Calculated properties

DFT-r2SCAN gives orthorhombic calcium platinum silicide Ca₂Pt₃Si₅ [Ibam] a mass per unit volume of 7.78 g/cm^3, a formation energy with respect to competing phases of -33 meV/atom, a cohesive energy of 5.34 eV atom⁻¹ and a DOS(E_F) of 0.27 per eV per atom.